1. hexagonal indium(III) nitride (InN) (#186), S_N at the inversion domain boundary with the IDB* structure on the (10-10) plane, q = +1: PBEsol on r2SCAN geometries (remark: not checked against measurements) segregation energy at the site closest to the fault plane (negative = bound) -0.026 eV, segregation energy at the lowest-energy site near the fault (negative = bound) -0.043 eV
2. the gas-phase reaction [Zr(SMe)4]2 → 2 Zr(SMe)4: ωB97M(2)//PBE0-D3(BJ) (remark: not checked against measurements) heat of dissociation at 298 K 207.8 kJ mol⁻¹
3. Mo vacancy in free-standing monolayer 2H-MoS2 under 2% biaxial tensile strain: rev-vdW-DF2 (remark: such values missed their lab check) (-/2-) charge transition level above the VBM 1.64 eV, (-/2-) charge transition level below the CBM -0.33 eV, position of the -1/-2 defect transition level relative to E_vac -4.42 eV
4. isolated neutral Mn–Zr diatomic system, lowest state found, referenced to the free atoms: scalar-relativistic MP2 (remark: not checked against measurements; less sure, as one determinant describes the pair poorly; far from CCSD(T), as second order isn't enough) pair interaction energy at an interatomic distance of 1.3 Å 11.62 eV, pair interaction energy at an interatomic distance of 1.4 Å 1.011 eV, pair interaction energy at an interatomic distance of 1.5 Å -4.705 eV, pair interaction energy at an interatomic distance of 1.6 Å -5.423 eV, pair interaction energy at an interatomic distance of 1.8 Å 2.002 eV
5. wurtzite-type CoO(0001) surface with a bridging OH coverage of 5.7 nm⁻² (model of the native oxide of Co), reaction MoOF4 → MoOF3* + F*, 1.40 nm² surface unit cell, gas-phase pressure of 10 Pa: transition-state theory on optB88-vdW//r2SCAN+rVV10 (remark: r2SCAN+rVV10 missed its lab check on sticking probabilities; a higher saddle may lie on the way; includes a rearrangement of the surface; other bonds change too; this method nearly closes the oxide's gap) Arrhenius activation energy at 250 °C, relative to the adsorbed state 0.66 eV, log k (base 10, k in s⁻¹) for the surface reaction from the adsorbed state at 250 °C 6.6, log₁₀ of the forward reaction rate per surface site (s⁻¹) at 250 °C, back reaction ignored 4.2
6. clean RuAl(110), C atom (bonded to H, 2 C and Ru; C-C 1.42 to 1.43 Å, C-Ru 2.22 Å; one of 3 alike) of intact adsorbed Ru(EtCp)2, surface coverage 1.00 nm⁻²: r2SCAN on r2SCAN+rVV10 geometries (remark: partly dissociated, with a bond stretched by over 18%; at best metastable, as a reacted form is lower) ground-state Bader charge of C -0.09 e, max–min spread in initial-state C 1s chemical shifts among like atoms 0.18 eV
7. decomposition of surface-bound SiH2N(CH3)2 to surface-bound N(CH3)2 and SiH2 on silicon-terminated tetragonal MoSi2(112): r2SCAN+rVV10//rev-vdW-DF2 (remark: not checked against measurements) reaction energy with each species adsorbed separately 0.13 eV
8. Ru⁺ production in the gas phase through e⁻ + RuS → Ru⁺ + S + 2e⁻: B2GP-PLYP-D3(BJ)//ωB97X-D3(BJ) (remark: not checked against measurements; includes a large, rough spin-orbit shift; an atom's spin-orbit lowering may be too small) thermodynamic energy threshold E_thr at 0 K 11.23 eV